Simulation summary

compound	system	method	remark	result
bare Mo(110)	ordered monolayer of the thiol C18H38S (R-SH → RS* + ½ H2, R = octadecyl)	optB88-vdW on rev-vdW-DF2 geometries	this kind of calculation missed its lab check	energetically most favorable coverage on a per-molecule basis (out of 3.58, 4.09 and 4.77) 3.58 molecules/nm²
anatase-type TiO₂ with a clean exposed (101) plane	ordered monolayer of the sulfonic acid C18H38O3S (R-SO3H → RSO3* + H*, R = octadecyl, H* on a surface anion)	r2SCAN+rVV10 on rev-vdW-DF2 geometries	this kind of calculation missed its lab check	energetically most favorable coverage on a per-molecule basis (out of 2.58, 3.45 and 5.17) 2.58 molecules/nm²
HfO₂(1̄11) (monoclinic, clean surface)	ordered monolayer of the alcohol C4H10O (R-OH → RO* + H*, R = butyl, H* on a surface anion)	optB88-vdW on rev-vdW-DF2 geometries	this kind of calculation missed its lab check; at one density or more, protons moved, so the layer isn't quite the equation's product	grafting density σ with the lower energy per molecule (tested at 2.29 and 4.58) 2.29 molecules/nm²
bare Ta(110)	ordered monolayer of the phosphonic acid C4H11O3P (R-PO(OH)2 → RPO3H* + ½ H2, R = butyl)	rev-vdW-DF2	this kind of calculation missed its lab check; at one density or more, a proton has passed between the heads, so the equation gives their average form	energetically most favorable coverage on a per-molecule basis (out of 3.72, 4.35 and 5.21) 4.35 molecules/nm²
clean cobalt (0001) surface	ordered monolayer of the phosphonic acid C12H27O3P (R-PO(OH)2 → RPO3H* + ½ H2, R = dodecyl)	BEEF-vdW on rev-vdW-DF2 geometries	this kind of calculation missed its lab check	energetically most favorable coverage on a per-molecule basis (out of 3.17, 3.81 and 4.76) 3.17 molecules/nm²
clean tungsten (110) surface	ordered monolayer of the thiol C2H6S (R-SH → RS* + ½ H2, R = ethyl)	optB88-vdW on rev-vdW-DF2 geometries	this kind of calculation missed its lab check	energetically most favorable coverage on a per-molecule basis (out of 3.54, 4.04 and 4.72) 3.54 molecules/nm²
Si(111), with one H on each top Si atom	ordered monolayer of the alkyne C14H26 (Si-H* + R-C≡CH → Si-CH=CHR*, R = dodecyl)	rev-vdW-DF2	this kind of calculation missed its lab check	energetically most favorable coverage on a per-molecule basis (out of 3.13, 3.91 and 5.21) 3.91 molecules/nm²
clean ruthenium (0001) surface	ordered monolayer of the sulfonic acid C12H26O3S (R-SO3H → RSO3* + ½ H2, R = dodecyl)	BEEF-vdW on rev-vdW-DF2 geometries	this kind of calculation missed its lab check	energetically most favorable coverage on a per-molecule basis (out of 3.17, 3.97 and 4.54) 3.97 molecules/nm²